Calculations on a neutral copper vacancy (site 1 of 3) in ZrCu7Al5 (C2) (26-atom cell, from the pure elements) with DFT-r2SCAN yield a formation energy of 1.64 eV.

With DFT-r2SCAN, we obtain for the (010) facet of K2VCl3F (Immm) (4.9 Å film) (remark: not the ground state) a net magnetic moment of 0.43 μB per atom.

Calculations on Na2MnBr2Cl2 (Pmm2) with MACE-MPA-0 (machine-learned potential) yield a volume of 27.7 Å³ per atom.

With DFT-r2SCAN, we obtain for Hg substituting for Ag in YbAgSe2 (P212121) (1 in 8) (remark: doubtful: two programs disagree under PBEsol) a substitution energy of -0.28 eV.

With HSE12, we obtain for Ba6NiCu (P-31c) a density of states within about 0.4 eV of the Fermi level of 0.717 states/eV per atom.

With PBEsol+DMFT, we obtain for Mn2CuCoSe4 (P-42m) a calculated band gap of 0.00 eV.

With r2SCAN+rVV10, we obtain for hafnium-site ruthenium in OII-HfO2 (1 in 8) (remark: doubtful: differences from other cells or methods may come from unequal k-meshes, smearings or other settings) a largest spin moment on one atom of 1.289 μB.

With DFT-r2SCAN, we obtain for a neutral Y vacancy (site 3 of 3) in Y5PdCu4 (P4/mmm) (40-atom cell, from the pure elements) a formation energy of 2.34 eV.